Simulation summary

| Crystal | Symmetry | System | Functional | Remark | Result |
|---|---|---|---|---|---|
| cubic ordered ZnTe0.75Se0.25 | P-43m | interstitial Br (Br_i) | r2SCAN+rVV10 | - | binding energy of one added Br atom -1.87 eV; volume that one added Br atom takes up 32.8 Å³; change of the cell's net moment with one Br atom added 1 μB |
| hexagonal Pd7B3 (palladium boride) | P6_3mc | interstitial Br (Br_i) | DFT-r2SCAN | for that concentration alone, with the framework broken | binding energy of one added Br atom -2.75 eV |
| orthorhombic BaPtSi2 (barium platinum silicide) | Pmmn | interstitial Br (Br_i) | DFT-r2SCAN | - | binding energy of one added Br atom -0.90 eV; volume that one added Br atom takes up 34.1 Å³; change of the cell's net moment with one Br atom added 0.00 μB |